{"compound": "monoclinic HfO2", "space_group": "P21/c", "system": "Zr–Sc defect pair (ZrHf–ScHf), charge 0, spin 1/2, about C1 symmetry, nucleus: Zr with 7 O at 2.02 to 2.28 Å, part of the defect, 3.77 Å from the atom with the most spin", "method": "hybrid DFT (HSE06)", "remark": "the isotropic part lacks core polarization", "axial ⁹¹Zr hyperfine coupling b (A∥ = a + 2b) [MHz]": -0.09}
{"compound": "HfZrO4", "space_group": "Pc", "system": "W–C defect pair (WHf–CO), polar orthorhombic phase, Hf and Zr in alternate (001) planes, charge -1, spin 1/2, on the O site with 1 Hf and 2 Zr at a mean 2.11 Å, about C1 symmetry, nucleus: Zr with 6 O at 2.05 to 2.25 Å and 1 C at 2.22 Å, 3.17 Å from the atom with the most spin", "method": "PBEsol on HSE06 geometries", "remark": "hardly checked against measurements for such a metal; the isotropic part lacks core polarization", "axial ⁹¹Zr hyperfine coupling b (A∥ = a + 2b) [MHz]": 1.20}
{"compound": "baddeleyite (ZrO2)", "system": "H–Y defect pair (H_i–Y_Zr), charge -1, spin 1/2, about C1 symmetry, nucleus: Zr with 7 O at 2.08 to 2.26 Å, 3.24 Å from the atom with the most spin", "method": "PBEsol on HSE06 geometries", "remark": "hardly checked against measurements for such a metal; this charge is never the stable one; the orbital term is left out, and may be large; the isotropic part lacks core polarization", "axial ⁹¹Zr hyperfine coupling b (A∥ = a + 2b) [MHz]": -5.94}
{"compound": "zircon (ZrSiO4)", "system": "H–Al defect pair (H_i–Al_Si), charge -1, spin 1/2, about C1 symmetry, nucleus: Zr with 8 O at 2.17 to 2.34 Å and 1 H at 2.49 Å, with the most spin", "method": "PBEsol on HSE06 geometries", "remark": "hardly checked against measurements for such a metal; this charge is never the stable one; the orbital term is left out, and may be large; the isotropic part lacks core polarization", "axial ⁹¹Zr hyperfine coupling b (A∥ = a + 2b) [MHz]": 18.8}